| Crystal | Symmetry | System | Method | Remark | Result |
|---|---|---|---|---|---|
| indium gallium oxide (amorphous, 1 In per 2 Ga) | - | Ga atom (bonded to 4 O; 2.56 Å from the defect) at an O vacancy (charge +2; the missing O was bonded to 3 Ga; nearest metals Ga at 2.2 Å, Ga at 2.6 Å, Ga at 2.6 Å, Ga at 3.1 Å and Ga at 3.2 Å) | HSE06 on r2SCAN geometries | such values missed their lab check; a learned potential made the glass; includes a lasting rearrangement of the glass | quadrupole interaction constant C_Q of the ⁷¹Ga nucleus 24.4 MHz |
| Al3Sc | Pm-3m | L12 structure, in compression along [100], other stresses relaxed | r²SCAN | - | transverse strain perpendicular to the loading direction and to [010] at 11% compressive strain 3.4 %; transverse strain perpendicular to the loading direction and to [010] at 11.4% compressive strain 3.6 %; transverse strain perpendicular to the loading direction and to [010] at 12% compressive strain 4.1 %; transverse strain perpendicular to the loading direction and to [010] at 14% compressive strain 6.6 % |
| gas-phase oxidative addition TaHCp2 + CH3OH → TaH2(CH3O)Cp2 | - | - | ωB97M-V//ωB97X-D3(BJ) | this method missed its lab check on transition metals' reaction enthalpies; strong spin-orbit coupling is left out; the path may end in a higher isomer of the product | reaction enthalpy ΔHr (298 K) -135.7 kJ mol⁻¹; ΔG of reaction at 100 °C and 1 bar -68.3 kJ mol⁻¹; ΔG of reaction at 200 °C and 1 bar -50.0 kJ mol⁻¹; ΔG of reaction at 300 °C and 1 bar -31.8 kJ mol⁻¹; ΔG of reaction at 400 °C and 1 bar -13.6 kJ mol⁻¹ |
| zinc-blende ZnSe | - | defect pair of a hydrogen interstitial defect and a vacancy on the selenium sublattice, in its lowest form at each charge | HSE | not checked against measurements | lowest diagonal component of the elastic dipole tensor in its principal axes, for charge state +1 and a Fermi level at the valence band edge (positive if it swells the crystal) -4.0 eV; middle principal elastic dipole moment at charge +1, Fermi level at VBM (sign convention: positive expands the crystal) 2.6 eV; highest principal component of the elastic dipole tensor, P_max (charge state +1, Fermi level at the valence band maximum, positive for expansion of the host) 3.4 eV |
| aluminium (Al) | Fm-3m | kink in the {100}-microfaceted close-packed step (A step) on the (111) surface, unreconstructed, from the vicinal (659) surface with kinks 9.9 Å apart and terraces 9.4 Å wide | GGA-PBEsol | - | decrease in kink formation energy upon structural relaxation 45 meV; number of extra broken bonds per kink relative to the straight step (3.41 Å cutoff) 1 |
| Ti-O bond breaking by H3PO4(aq) in TiO2 modeled as a TiF3-OTi(OH)3 cluster | - | 3 further explicit waters, etchant at 1 mol/L, an alternative to the lowest path found, a path on which the metal first binds the new group | ωB97M-V/C-PCM//B3LYP-D4 | this method missed its lab check; the metal has fewer neighbors than in many solids, so may react far more easily than its film; the metal may hold too few waters; ωB97M-V's barriers on metals are below measured ones; forms with a further bridge, which can be much lower, were left out | effective activation Gibbs energy at 25 °C (maximum rise above the lowest preceding minimum, reactants included) 57.6 kJ mol⁻¹ |
| rhombohedral YOF | R-3m | C on Y's site | r²SCAN | - | Bader charge of the C atom in charge state -4 -0.51 e; Bader charge of the C atom in charge state -5 -1.15 e |
| amorphous In-Zn oxide (In:Zn = 1:1) | - | O atom (bonded to 2 In and 2 Zn; 3.34 Å from the defect) at an O vacancy holding one H (charge +1; as H on metal; the missing O was bonded to 1 In and 2 Zn; nearest metals Zn at 1.8 Å, In at 2.1 Å, Zn at 2.4 Å, Zn at 3.4 Å and Zn at 3.5 Å) | r²SCAN | not checked against measurements; a learned potential made the glass; the structure isn't a minimum in HSE06; without the cell's charged background, about 0.2 eV higher per unit of positive charge; with the core hole its sign may differ | O 1s XPS binding energy shift (initial-state approximation) referenced to the mean of all O sites in the defect-free film 0.33 eV; O 1s binding energy shift without final-state effects, relative to the same atom in the absence of the defect 0.16 eV |
| free-standing rs-AlN(100) (bulk space group Fm-3m, thickness of 8 cation layers) | - | 2×2 cell, with 3 H2O taken up on each face per 32 Å² cell | r2SCAN+rVV10 | not checked against measurements; it may have no barrier to the lower form; only metastable | Δd_1,2/d_bulk (cation layers counted from the surface, average of both surfaces) 4.0 %; Δd_2,3/d_bulk (cation layers counted from the surface, average of both surfaces) -0.3 %; Δd_3,4/d_bulk (cation layers counted from the surface, average of both surfaces) 0.1 %; Δd_4,5/d_bulk (cation layers counted from the surface, average of both surfaces) 0.0 % |
| RhO(chd)* → Rh(chd)* + O* over the Rh(100) slab | - | chd: 1,3-cyclohexadiene | r2SCAN+rVV10//rev-vdW-DF2 | the same calculation in rev-vdW-DF2 missed its lab check | activation energy (Ea) relative to the adsorbed reactant state 0.21 eV |
| amorphous Al2O3 between TaN(001) electrodes with 4.8 more O per nm² | - | added O atom (bonded to 1 Ta at 1.77 Å and 1 Al at 1.91 Å with an angle of 168°; 2.0 Å into the amorphous Al2O3 from the electrode's outer plane) at interstitial O (2.0 Å into the amorphous Al2O3 from the electrode's outer plane) in a stack | r2SCAN ΔSCF | atoms' shifts narrowly missed their lab check; one small model of the interface; the stack has a lower, rebuilt form; includes a wider rearrangement of the stack; atoms move off their sites; the shift's zero is unsure by a few tenths of an eV | O 1s binding energy minus its average over sites 3 to 5.5 Å from the metal in amorphous Al2O3 without the defect -1.64 eV |
| oxygen vacancy (V_O) in the vicinity of the β-Ga2O3(-201)/amorphous SiO2 interface | - | 1.3 Å into the amorphous SiO2 from interface 2, at a site bonded to 2 Si | r²SCAN | one site in one model; shallow levels aren't counted | favoured charge state q at EF = E_VBM of β-Ga2O3 2 e; favored defect charge state with the Fermi level at EC of β-Ga2O3 0.00 e |
| aqueous cleavage of the In-O bond of In(OH)2(H2O)-OZn(OH)(H2O)2 (a cluster model of an oxide of In, Ga, Zn or Sn, such as IGZO or ITO) by HF with H3O⁺ | - | 3 further explicit waters, etchant at 1 mol/L, its parts already together, a path on which the metal first binds the new group | ωB97M-V/SMD//B3LYP-D4 | this method missed its lab check; the metal has fewer neighbors than in many solids, so may react far more easily than its film; the metal may hold too few waters; ωB97M-V's barriers on metals are below measured ones; forms with a further bridge, which can be much lower, were left out | log10(k_Eyring/s⁻¹) per bond at 25 °C with 1 mol/L pre-associated etchant 4.4 |
| S3 Se1 Zn4 | P-43m | carbon-for-selenium substitution, an ordered alloy | r2SCAN with HSE06 band edges | a further charge may be stable | minimum stable charge q_min -2 e |
| h-boron nitride | - | defect pair of a silicon-for-boron substitution and an aluminum-for-boron substitution, at the measured lattice, charge +1, atom: Al with 4 N at 1.75 to 2.09 Å, part of the defect | PBEsol ΔSCF on r2SCAN geometries | such values missed their lab check, which had only other elements | Al 2p core-level binding energy shift relative to substitutional Al on the B site in charge state 0 1.02 eV |
| bare TiN(100) | - | surface Ti atom (bonded to 5 N, and to F of the adsorbate; level with the adsorbate-free surface's top heavy atom; one of 4 alike) beside intact adsorbed TiF4, coverage 0.86 per nm² | r2SCAN ΔSCF on r2SCAN+rVV10 geometries | its lab check passed, but had no case like this; its calibration, in a metal, may not carry over | Ti 2p3/2 BE (vs. EF, one-point calibration to experiment) 454.92 eV |
| monoclinic gallium sesquioxide | - | defect pair of a lithium-for-gallium substitution and an indium-for-gallium substitution, charge -1, spin 1/2, on the Ga site with 4 O at a mean 1.84 Å and the Ga site with 6 O at a mean 2.00 Å, about C1 symmetry, nucleus: O with 3 Ga at 1.85 to 1.95 Å, 2.76 Å from the atom with the most spin | HSE | - | ¹⁷O A-tensor eigenvalue of smallest magnitude 0.66 MHz; oxygen-17 hyperfine interaction tensor eigenvalue with the middle absolute value 0.76 MHz; largest-magnitude principal value of the ¹⁷O hyperfine tensor -10.3 MHz; core contribution to the ¹⁷O Fermi contact term 2.70 MHz |
| Y,Ta-codoped polar orthorhombic HfO2 (Pca2₁) with 6.25% Y and 6.25% Ta on the cation sites | - | (001) film at 0% biaxial strain, one quasi-random Hf28Y2Ta2O64 cell, lowest unconstrained path found for polarization reversal in 32 formula units | r2SCAN+rVV10 | not checked against measurements | polarisation switching barrier 37.7 meV per formula unit |
| HfO2 (polar orthorhombic, Pca2_1) co-doped with La on 3.12% and Y on 3.12% of cation sites, with charge-compensating vacancies on 1.56% of the O sublattice | - | stress-free, one quasi-random Hf30LaYO63 cell, uniform polarization reversal with the polar and spacer layers swapping roles | DFT-LDA | not checked against measurements; the band's highest image may be no saddle; another path to the same state is lower | polarisation switching barrier 133.2 meV per formula unit |
| Ge(100)-p(2×2) + 7.8 Cl/nm², adsorbed on the bare buckled-dimer surface | - | reaction Cl(g) → Cl(surface), 1.28 nm² cell | RPBE//r2SCAN+rVV10 | r2SCAN+rVV10 missed its lab check on metals; a rebuilt layer, which a real surface needn't reach | cumulative average reaction energy up to this coverage, starting from zero -2.80 eV |
| Si46N32C26H28 model of a-SiCN:H at 21 at% H | - | reaction Si-N + H2 → Si-H + H-N of one molecule with one Si-N bond, at one 1.81 Å bond picked as typical, with the attacked Si bonded to 3 N and 1 C, and the leaving N to 3 Si at angles of 113° and 121° to the bond | rev-vdW-DF2 on r2SCAN+rVV10 geometries | not checked against measurements; the glass is a bond-switching model; other bonds change too; this glass's gap and easiest reactions may be those of defects | insertion energy of the intact molecule from the gas phase to a site beside the bond in the empty glass 0.62 eV |
| indium zinc oxide (amorphous, 1 In per 5 Zn) | - | O atom (bonded to 4 Zn; 3.91 Å from the defect) at an O vacancy with one H 2.3 Å away (charge -1; as H on metal; the missing O was bonded to 1 In and 4 Zn; the metals nearest to the vacant site are Zn at 1.5 Å, Zn at 1.7 Å, Zn at 2.0 Å, Zn at 2.4 Å and In at 2.4 Å) | LAK on r2SCAN geometries | such values missed their lab check; a learned potential made the glass; it may ionize in a larger cell; metals trap two of the electrons, and in HSE06 such forms are almost never as stable as charge +1 | oxygen-17 quadrupolar coupling C_Q -1.87 MHz |
| interstitial hydrogen near the Al2O3/Si(001) heterointerface | - | 7.9 Å into the Si from interface 2, the lower (001) face of Si against Al2O3, bonded to 2 Si at charge +1, bonded to 1 Si at charge -1 | HISS | one site in one model; its depth differs with its charge; the same calculation in HSE06 missed its lab check | (+1/-1) charge transition level above the Si VBM 1.06 eV |
| amorphous In-Ga-Zn oxide (In:Ga:Zn = 3:1:1) | - | In atom (with a share of the trapped electrons; neighbours O at 2.03, 2.26 and 2.30 Å; nearest metal Ga at 2.66 Å; 1.45 Å from the defect) at an O vacancy (charge 0; the missing O was bonded to 2 In and 1 Ga; nearest metals In at 1.4 Å, Ga at 1.8 Å, In at 2.9 Å, In at 3.3 Å and Zn at 3.5 Å) | LAK ΔSCF on r2SCAN geometries | not checked against measurements; a learned potential made the glass; includes a lasting rearrangement of the glass | core-electron binding energy shift ΔCEBE of In 3d from the In mean in the defect-free film 0.17 eV |
| aqueous silicon–hydrogen bond oxidation in the SiH(SiH3)2–H cluster model of Si with HOCl as the oxidizer | - | 3 further explicit waters, etchant at 1 mol/L, one-step oxidation | r2SCAN-D4/SMD//B3LYP-D4 | this method missed its lab check; the change with temperature is unreliable; only the oxidant's O transfer was searched, and its Cl transfer may be much faster | log₁₀(k_TST/s⁻¹) per bond (80 °C, [etchant] = 1 M) -0.5 |
| rhodium interstitial in amorphous GeSe2 | - | Fermi level at mid-gap | r2SCAN+rVV10 on r2SCAN geometries | not checked against measurements; a learned potential made the glass; the guest binds to a flaw of the glass in some cells; an electronic state is unsure | ground-state charge state 0.00 e |
| added nitrogen atom in amorphous Ti35Si22N43 | - | in one cell, at the most stable site, with nearby atoms Si 1.69, Ti 1.98, Ti 2.04, Ti 2.11 Å away, without zero-point energy | r²SCAN | not checked against measurements; a learned potential made the glass | solution energy E_sol at the lowest-energy site (per atom, referenced to N2 gas) -1.67 eV |
| 1:1 reaction of gaseous Ti(C6H6)2 and SiH4 yielding solid TiSi plus 2 C6H6 and 2 H2 in the gas phase | - | - | CCSD(T) with measured sublimation enthalpies and rev-vdW-DF2's formation energy of the solid | - | reaction enthalpy at 298 K -1.63 eV |
| Si–H-terminated 4H-SiC(0001) (one H on each outermost Si) | - | recoil ejection of C from the surface, kick 25° from the outward normal at a random open azimuth to the C atom, which has 4 C-Si bonds to the surface and lies 2.10 Å below the highest atom, 0.98 nm² cell at 0 K, one trajectory after a recoil of 19.69 eV | r2SCAN molecular dynamics | - | upward displacement of the C atom at 35.49 fs 3.52 Å; upward displacement of the C atom at 47.46 fs 4.04 Å; upward displacement of the C atom at 60.97 fs 4.51 Å; upward displacement of the C atom at 77.66 fs 5.01 Å |
| diamond (carbon) | - | defect pair of a substitutional sulfur atom and a substitutional sulfur atom, charge -1, spin 1/2, about Cs symmetry, nucleus: C with 2 C at 1.48 Å and 2 S at 1.66 to 1.92 Å, 1.66 Å from the atom with the most spin, mean of 2 alike | DD-PBE0 on HSE06 geometries | - | isotropic ¹³C hyperfine coupling constant 20.2 MHz; dipolar part of the ¹³C hyperfine interaction, (A∥ − A_iso)/2 11.1 MHz; spin-up minus spin-down electron count in the atom's Voronoi cell 0.098 electrons |
| wurtzite AlN alloyed with In and Y at 16.7% and 16.7% of the cation sites, respectively | - | stress-free, one quasi-random Al32In8Y8N48 cell, uniform polarization reversal through the layered hexagonal structure | DFT-LDA | the same calculation in r2SCAN+rVV10 missed its lab check; real films switch at far lower fields | intrinsic coercive field for forward switching, from the steepest slope of the energy path 24.9 MV/cm; intrinsic coercive field for backward switching, from the steepest slope of the energy path 25.4 MV/cm |
| hydroxylated hexagonal La2O3(0001), with 10.0 OH per nm² | - | band of the rock of CH3 bonded to Si (the higher in wavenumber of 2 such; 3 modes per cell) at the reacting site after the step O-H* + SiMe3(NMe2) → O-SiMe3* + HNMe2, 1.2 nm² cell | r2SCAN+rVV10 | one of several forms of this termination; the product may have lower forms | weight of the assigned motion in the band 69 % |